Computed values

1. hafnium tantalum niobium nitride HfTa2Nb2N5 (R-3m): PET-OMat-S (machine-learned potential) shear modulus (Hill average) 70.28 GPa, Young's modulus (Hill average) 194.7 GPa, elastic constant C11 384.4 GPa, elastic constant C12 210.7 GPa, elastic constant C13 262.4 GPa, elastic constant C33 304.6 GPa
2. WTe2, sheet: HSE06@PBE computed smallest direct gap 1.694 eV
3. hafnium titanium nitride HfTi3N4 (Pm-3m): DFT-PBE formation energy -1.7 eV/atom
4. scandium aluminum nitride Sc4AlN5 (R-3m), uniaxial strain ε = +1.2% along [0001]: PET-MAD-S 1.6 (machine-learned potential) energy relative to the unstrained cell 2.090 meV/atom, uniaxial stress, positive in tension 5.219 GPa
5. HfVN2 (P4/mmm), no spin: DFT-PBEsol lattice constant a 3.060 Å, lattice constant c 4.316 Å, density 10.58 g/cm³, mean distance to the nearest neighbour 2.158 Å
6. rubidium cobalt arsenide RbCo2As2 (I4/mmm): DFT-r2SCAN density of states within about 0.2 eV of the Fermi level 0.443 states/eV per atom
7. sodium thulium oxide NaTmO2 (I4_1/amd), +3% (001) biaxial strain: DFT-r2SCAN largest spin moment on one atom 1.894 μB
8. SnSiO4 (C2), ε_biax = +3% in the (100) plane, all other strains zero: HSE06@PBE computed band gap 4.5 eV